First-principles data

r2SCAN meta-GGA run on Ir4Mg3Si [Fmmm] finished: lattice constant a = 6.040 Å, lattice constant b = 6.038 Å, lattice constant c = 12.28 Å, density = 12.90 g/cm³, mean distance to the nearest neighbour = 2.601 Å, mean distance from Mg to its 8 nearest neighbours = 2.649 Å